| Formula | Space group | expt. | Theory | Remark | Formation energy per atom [eV per atom] |
|---|---|---|---|---|---|
| VFe2Sn3 | Cmmm | - | PBEsol | - | 0.0 |
| CrMnSb2O8 | Cmmm | - | PBEsol | not the ground state | -1.6 |
| HfTi3Ni4Ga2Bi2 | C2 | - | r2SCAN | - | -0.5 |
| Sn2TiTe5Se | Cm | - | LDA | doubtful: it includes the strain energy of another functional's geometry | -0.3 |
| imiterite (Ag2HgS2) | P21/c | - | r2SCAN | - | -0.2 |
| LaLuS3 | Pnma | - | PBEsol | - | -2.2 |
| MgI2 | P3m1 | MgI2 (P-3m1): formation enthalpy -359.8 kJ/mol (298 K) | r²SCAN+D3(BJ)+SOC | - | -1.5 |
| LiCuZnHfS4 | P222 | - | LDA | - | -1.2 |